Calculated properties

When F6 Mg1 Rb1 Tl1 (No. 74) is calculated with r2SCAN shifted to the HSE06 gap, the n(0) is 1.46, the ε$_{∞}$ is 2.13, the refractive index n (λ = 589 nm) is 1.47, the Δn(λ → ∞) is 0.039, the birefringence at 589 nm is 0.042 and the Abbe number V$_{d}$ is 50.

We ran r2SCAN shifted to the HSE06 gap on Ba1 O7 Os2 Rb2 (No. 139) and found that its n(0) is 2.57, its ε$_{∞}$ is 6.63, its refractive index n (λ = 589 nm) is 3.06, its Δn(λ → ∞) is 0.273, its birefringence at 589 nm is 0.623 and its direct optical absorption onset E$_{onset}$ at 1 μm⁻¹ is 2.40 eV.